DFT results

DFT (r2SCAN) predicts that Ba2Zr2Si3O12 (P213, no. 198) has a Si–O nearest-neighbor distance of 1.61 Å, a Zr–O nearest-neighbor distance of 2.04 Å and a Ba–O nearest-neighbor distance of 2.82 Å.

DFT (r2SCAN) predicts that Ta3Nb2W4 (C2/m, no. 12) has a V/N of 17 Å³/atom.

DFT (r2SCAN) gives Mn2FeSi (Pmmm, no. 47) an unscreened Drude plasma frequency ħω_p of 2.44 eV, a minimum unscreened ħω_p over polarizations of 1.29 eV, an energy of the lowest plasmon mode of 19.26 eV, a total solar absorptance of an opaque surface of 42 %, a daylight transmittance of a 10 nm film of 17 % and a spectral width of the indefinite-permittivity range of 0.00 eV.

hybrid DFT (HSE06) predicts that TlFePaO5 (P-1, no. 2) has a computed direct band gap of 1.28 eV and a computed E_g^SOC of 1.12 eV.